Simulation summary

Task: estimate the rev-vdW-DF2 result for the band of the symmetric Hf-C stretch of CH bonded to two C and Hf (one mode per cell) at the reacting site after the step HfCp(NMe2)3 → Hf(C5H5)(NMe2)2* + NMe2* on bare p(2x2) Si(100) slab with buckled Si–Si dimers (1.2 nm² cell) (remark: the product may have lower forms).
Answer: ω_harm 304 cm-1